First-principles data

At the DFT (r2SCAN) level, MgTiCo4 (1 1 1) (space group F-43m, #216) (top layer a half-occupied layer of Mg, then 3 Co and, on the other side, top layer a half-occupied layer of Mg, then Co) shows a mean surface energy of 2.17 J/m² and a mean tensile surface stress averaged over directions of 2.1 N/m.

According to hybrid DFT (HSE06), the (110) surface of LaGaTiO5 (space group C2/c) (ending in O over LaGaO, from the bulk band edges) has an electron affinity of 3.1 eV.